First-principles data

According to r2SCAN+rVV10, a (100)-oriented surface of HfRuTe₄ (Pnma, orthorhombic) has a specific surface energy of 0.56 J/m^2. According to r2SCAN+rVV10, the (11-20) surface of Li2MgSn2Se4 (R3m) has a specific surface energy of 0.51 J/m^2. According to r2SCAN, a (101̄1)-oriented surface of Hf₂W₃Al (P6₃/mmc, hexagonal) has a specific surface energy of 2.77 J/m^2. At the r2SCAN level, a (100)-oriented surface of NaCu₅V₂O₁₂ (Pn3̄, cubic) shows a specific surface energy of 0.82 J/m^2. According to PBEsol, a (013)-oriented surface of YbSc₄O₆ (Cmcm, orthorhombic) has a specific surface energy of 1.21 J/m^2. At the r2SCAN level, the (01-15) surface of Ta20N19 (R-3m) shows a specific surface energy of 3.07 J/m^2. According to r2SCAN, a (010)-oriented surface of GdFeO3-type NaPaO₃ has a specific surface energy of 1.06 J/m^2. At the r2SCAN level, a (101̄1)-oriented surface of NiCoTe₂ (P3̄m1, trigonal) shows a specific surface energy of 0.37 J/m^2. According to r2SCAN+rVV10, the (110) surface of Cu3AuI4 (P-43m) (remark: perhaps lowered by a distortion) has a specific surface energy of 0.20 J/m^2. According to r2SCAN, a (010)-oriented surface of Si₃₃C₃₁ (Pm, monoclinic) has a specific surface energy of 2.49 J/m^2. At the r2SCAN+rVV10 level, a (100)-oriented surface of Li₁₆Zn₈Al₁₆Se₃₇S₂ (P1, triclinic) shows a specific surface energy of 0.74 J/m^2. At the r2SCAN+rVV10 level, the (001) surface of Ag2CdSnSeS3 (Cm) (remark: may be polar) shows a specific surface energy of 1.01 J/m^2. According to r2SCAN, the (111) surface of Pd3Ge (Pnma) has a specific surface energy of 1.44 J/m^2. According to r2SCAN, a (103)-oriented surface of LaYI₂Cl₄ (Amm2, orthorhombic) has a specific surface energy of 0.09 J/m^2. At the r2SCAN level, a (013)-oriented surface of ZrMnAl (Imma, orthorhombic) shows a specific surface energy of 1.88 J/m^2. According to r2SCAN+rVV10, the (100) surface of LiZnGaAs2 (P-4m2) has a specific surface energy of 0.74 J/m^2.